Calculated properties

formula & space group & case & functional & remark & result \\
\hline
Zr4N5 & I4/m & - & r2SCAN & - & density of states N(E) averaged over approximately E$_F$ ± 0.2 eV 0.190 states/eV per atom \\
Al2 Sc3 Zn4(010) & C2/m & 4.3 Å thick film & r2SCAN & doubtful: the cells may differ in a second way, such as a distortion that only some of them made, so their differences needn't come from the stated change & work function Φ 4.18 eV \\
Co3 Mn4 Ni1 & I4/mmm & - & PET-OMat-S (machine-learned potential) & - & VRH shear modulus G 85.35 GPa; VRH-averaged elastic modulus E 219.1 GPa; c$_{11}$ 295.7 GPa; c$_{12}$ 78.80 GPa; c$_{13}$ 129.0 GPa; c$_{33}$ 251.6 GPa \\
Cu2 In1 Zr1 & - & (110) film, about 9 Å thick, with cobalt in place of the outermost copper & HSE06 & doubtful & max. atomic spin moment m$_s$ 1.839 μ_B \\